HSE gives the Na_{Zn}–Na_{Zn} complex in zinc-blende ZnS (minimum-energy configuration at every charge state) (remark: the pair may not be bound; not checked against measurements) a relaxation volume in charge state -2 with the Fermi level at the valence band maximum of 24.8 Å^3, a relaxation volume in charge state -2 with the Fermi level at the conduction band minimum of 4.5 Å^3, a minimum dE_f/dε over defect orientations for biaxial tensile strain in the (001) plane, q = -2, EF at the VBM of -104 meV/%, a largest (most positive) strain derivative of the formation energy among defect orientations, (001) biaxial tension, charge state -2, Fermi level at the valence band maximum of -78 meV/%, a dE_f/dε for uniaxial stress ∥ [110] (ε > 0 in tension, q = -2, EF = E_VBM, min. over orientations) of -53 meV/% and a maximum strain derivative of the defect formation energy over orientations, uniaxial tension along [110], charge state -2, Fermi level at the VBM of -29 meV/%.
DD-r2SCAN predicts that Zn on Al's site next to interstitial Cu in α-Al2O3 (R-3c) (in its lowest form at each charge) (remark: not checked against measurements) has a relaxation volume in charge state +1 with the Fermi level at the valence band maximum of 14.6 Å^3 and a relaxation volume in charge state +1 with the Fermi level at the conduction band minimum of 22.7 Å^3.